Calculated properties

GaN in the NaCl (B1) structure containing 4.17% lithium and 4.17% phosphorus on the metal sites, relaxed lattice parameters and positions (zero stress), one Ga44Li2P2N48 SQS, no configurational averaging
functional: LDA
remark: the same calculation in r2SCAN+rVV10 missed its lab check
energy relative to the wurtzite phase: 792.3 meV per formula unit